DFT results

When WReS4 [P-3m1] is calculated with DFT-LDA, the density of states within about 0.4 eV of the Fermi level is 0.519 states/eV per atom.

When CrPd5Te [P4/mmm] (at 4 GPa) is calculated with DFT (PBEsol), the density of states within about 0.4 eV of the Fermi level is 0.768 states/eV per atom and the largest spin moment on one atom is 3.182 μB.

When HfMn3Mg8 [P3m1] is calculated with r2SCAN meta-GGA, the density of states within about 0.4 eV of the Fermi level is 0.549 states/eV per atom, the spin polarisation near the Fermi level is -38.75 % and the largest spin moment on one atom is 4.347 μB.

We ran rev-vdW-DF2 on VSb3S8 [R-3m] and found that its density of states within about 0.4 eV of the Fermi level is 0.357 states/eV per atom, its spin polarisation near the Fermi level is 8.73 % and its largest spin moment on one atom is 0.639 μB.

We ran revTPSS on ZrMo6P4 [P-6m2] (on the lattice of ZrFe6P4) and found that its density of states within about 0.4 eV of the Fermi level is 0.656 states/eV per atom.

When Cu2Bi2O7 [C2/m] is calculated with WC, the density of states within about 0.4 eV of the Fermi level is 0.438 states/eV per atom.

We ran PBEsol+D3 on simple hexagonal silicon [P6/mmm] (started as P6/mmm) and found that its density of states within about 0.4 eV of the Fermi level is 0.372 states/eV per atom.

We ran DFT (PBEsol) on NbTa5Mo6 [Immm] (at 9 GPa) and found that its density of states within about 0.4 eV of the Fermi level is 0.660 states/eV per atom.

We ran BEEF-vdW on HfTa2SnSe8 [P2/m] and found that its density of states within about 0.4 eV of the Fermi level is 0.248 states/eV per atom.

When TaNb3N4 [P21/m] (at 3 GPa) is calculated with DFT-LDA, the density of states within about 0.4 eV of the Fermi level is 0.393 states/eV per atom.

We ran DFT (PBEsol) on SnPb8Si3 [P3m1] and found that its density of states within about 0.4 eV of the Fermi level is 0.517 states/eV per atom.

When W2Sn3S3Se7 [P3m1] is calculated with HSE06 hybrid DFT, the density of states within about 0.4 eV of the Fermi level is 0.153 states/eV per atom.

We ran HSE12 on MgCdCu3Ga [P63mc] and found that its density of states within about 0.4 eV of the Fermi level is 0.148 states/eV per atom.

When Pd4Cu3Ga [Pmmm] is calculated with DFT (PBEsol), the density of states within about 0.4 eV of the Fermi level is 0.271 states/eV per atom and the energy relative to the I4/mmm order is 14.07 meV/atom.

When Pd5Sn [Pmmn] (on the lattice of Pd5Al) is calculated with BLYP, the density of states within about 0.4 eV of the Fermi level is 0.660 states/eV per atom.

We ran r2SCAN meta-GGA on SrPb3V2O8 [Amm2] (on the lattice of Ba3SrV2O8) and found that its density of states within about 0.4 eV of the Fermi level is 0.261 states/eV per atom, its spin polarisation near the Fermi level is 99.28 % and its largest spin moment on one atom is 1.043 μB.

We ran r2SCAN+rVV10 on Fe10CoPd [C2/m] and found that its density of states within about 0.4 eV of the Fermi level is 0.534 states/eV per atom, its spin polarisation near the Fermi level is -51.75 % and its largest spin moment on one atom is 3.020 μB.

When Ag2ZnAlTe4 [Ama2] is calculated with r2SCAN+SOC, the density of states within about 0.4 eV of the Fermi level is 0.320 states/eV per atom.

When Sc8ZrP6 [R-3] (at 1.5 GPa) is calculated with r2SCAN+SOC, the density of states within about 0.4 eV of the Fermi level is 0.442 states/eV per atom.

When Mg2Sn5S5Se2 [R3m] (-1.6% biaxial strain in the (10-10) plane) is calculated with r2SCAN meta-GGA, the density of states within about 0.4 eV of the Fermi level is 0.050 states/eV per atom, the energy relative to the unstrained cell is 3.862 meV/atom and the mean in-plane stress, positive in tension is -1.691 GPa.

We ran r2SCAN+D3(BJ) on Pt5Se9Te [Cm] (-1.2% uniaxial strain along [001]) and found that its density of states within about 0.4 eV of the Fermi level is 0.251 states/eV per atom, its energy relative to the unstrained cell is 0.662 meV/atom and its uniaxial stress, positive in tension is -0.788 GPa.

We ran DFT-LDA on Ga7N3As4 [R3m] (at 16 GPa) and found that its density of states within about 0.4 eV of the Fermi level is 0.090 states/eV per atom.

We ran HISS on HfZrV6Ge4 [Amm2] and found that its density of states within about 0.4 eV of the Fermi level is 0.275 states/eV per atom.

When Sc3MoHf3N8 [R-3m] is calculated with DFT (PBEsol), the density of states within about 0.4 eV of the Fermi level is 0.331 states/eV per atom.